Mo3Co2NiSi3 in P3m1; r2SCAN meta-GGA; DOS within ~0.2 eV of EF 0.552 states/eV per atom
Hf2MnIn in P4/mmm; DFT (PBEsol); DOS within ~0.2 eV of EF 0.463 states/eV per atom; average electron speed at the Fermi level 3.236 10⁵ m/s
(10-10)-oriented Y3Ni2CuAl3 surface in P-62m, 18.1 Å film; vdW-DF3-opt2; DOS within ~0.2 eV of EF 0.738 states/eV per atom
Hf5TaC6, slab model of the (010) surface, about 15 Å thick ({110} on the underlying cubic axes), with B for the outermost C; HISS; DOS within ~0.2 eV of EF 0.248 states/eV per atom
Ir2Ni, slab model of the (001) surface, about 12 Å thick ({110} on the underlying cubic axes); DFT-LDA; DOS within ~0.2 eV of EF 1.522 states/eV per atom
Ru3Ga2Al in Cmmm; TM; DOS within ~0.2 eV of EF 0.849 states/eV per atom
La3AlO in Cmcm, (100) surface, 7.6 Å film; HSE06 hybrid DFT; DOS within ~0.2 eV of EF 0.853 states/eV per atom
Hf3FeRh2 in P4/mmm; HSE06 hybrid DFT; DOS within ~0.2 eV of EF 0.448 states/eV per atom; electron spin polarization in an energy window around EF 33.86 %; maximum local spin moment 1.992 Bohr magnetons